First-principles data

PBE+D3 gives InNaO (No. 123) a volume of 17.1 Å³ per atom.

CHGNet 0.3.0 (machine-learned potential) gives SnGeSTe (R3m) (-2.4% biaxial strain in the (0001) plane) a volume of 26.4 Å³ per atom.

PET-MAD-S 1.6 (machine-learned potential) gives PbHgSeTe (No. 160) a volume of 29.1 Å³ per atom.

r2SCAN+rVV10 gives Ba2ZrTiO6 (P4/mmm) (+1% uniaxial strain along [001]) a volume of 13.8 Å³ per atom.

DFT-PBE gives KLaTi2O6 (No. 38) (+1% [001] uniaxial strain) a volume of 12.4 Å³ per atom.

DFT (LDA) predicts that ordered NbAs0.5P0.5 (No. 8) has a volume of 16.2 Å³ per atom.

SevenNet-0 (machine-learned potential) gives MgCuO2 (No. 31) a volume of 12.0 Å³ per atom.

PET-MAD-S 1.6 (machine-learned potential) gives AuCoAs2 (No. 164) (+1.5% (10-10) biaxial strain) a volume of 16.9 Å³ per atom.